First-principles data

According to DD-PBE0 on HSE06 geometries, the tantalum-strontium pair (TaHf–SrHf) in ferroelectric orthorhombic HfO₂ (charge 0, spin 1/2, about C1 symmetry, nucleus: Hf with 7 O at 2.01 to 2.31 Å, 2.08 Å from the atom with the most spin) (remark: this charge is never the stable one; the electron may be partly the host's own) has a Voronoi spin population of the atom of -0.011 electrons.
According to PBEsol on HSE06 geometries, a molybdenum-for-silicon substitution (MoSi) in 4H-CSi (4H polytype, charge +1, spin 1/2, on the quasi-cubic site of Si, about Cs symmetry, nucleus: Si with 4 C at 1.87 to 1.90 Å, 3.08 Å from the atom with the most spin, mean of 2 alike) (remark: a mean over unlike nuclei or directions) has a Voronoi spin population of the atom of 0.016 electrons.
At the DD-PBE0 on HSE06 geometries level, the zinc-bismuth pair (ZnSi–BiSi) in Si (charge 0, spin 1/2, about Cs symmetry, nucleus: Si with 4 Si at 2.36 Å, 3.75 Å from the atom with the most spin, mean of 2 alike) (remark: probably depends on the cell's size) shows a Voronoi spin population of the atom of 0.026 electrons.